- orthorhombic Ba3SiCl2 (Immm), point defect Va(Si)^×, 30-atom host supercell, chemical potentials taken from the elemental phases: BEEF-vdW (remark: doubtful: it includes the strain energy of another functional's geometry) formation energy E_f 1.39 eV